First-principles data

KBeInF6 (P21/m) was studied in r2SCAN, where its mean net atomic charge of K from Bader analysis equals 0.91 e, its mean net atomic charge of Be from Bader analysis equals 1.78 e, its mean net atomic charge of In from Bader analysis equals 2.25 e and its mean net atomic charge of F from Bader analysis equals -0.82 e.
Within r2SCAN, PtNb7 (R-3m, no. 166) is found to have an elastic tensor component C11 of 281 GPa, an elastic tensor component C12 of 144 GPa, an elastic tensor component C13 of 151 GPa, an elastic tensor component C33 of 291 GPa, an elastic tensor component C44 of 73.9 GPa and an elastic tensor component C14 of 10.8 GPa.